First-principles data

## SrCoPdO<sub>6</sub> (P-31m), -2% [0001] uniaxial strain
DFT-r2SCAN results
unit cell dimension a: 5.022 angstrom
lattice constant c: 10.65 angstrom
theoretical density: 4.982 g/cm^3
⟨d<sub>NN</sub>⟩: 1.959 angstrom
minimum first-shell distance around Co: 1.846 angstrom
maximum first-shell bond length around cobalt: 1.846 angstrom

## IrCo<sub>6</sub>Ag<sub>5</sub> (Cmmm)
SevenNet-l3i5 (machine-learned potential) results
enthalpy of formation: 0.4 eV/atom